crystal  system  method  mean density of states in a window of roughly ±0.2 eV centred on E_F [states/eV per atom]
C49-titanium disilicide  (100)-oriented surface, 7.0 Å thick layer  DFT (PBEsol)  0.590